DFT results

With r2SCAN, we obtain for Sc4PN3 [Pm-3m] (remark: doubtful: the cell and its end members may not have kept one structure) an energy of mixing from ScN and ScP in the Fm-3m structure of 378.0 meV/atom.
Calculations on Sc4P3N [Pm-3m] with HSE06 (remark: doubtful: the cell and its end members may not have kept one structure) yield an energy of mixing from ScN and ScP in the Fm-3m structure of 295.9 meV/atom.
With RPA@r2SCAN, we obtain for Sc2PN [P4/mmm] (remark: doubtful: the cell and its end members may not have kept one structure) an energy of mixing from ScN and ScP in the Fm-3m structure of 433.3 meV/atom.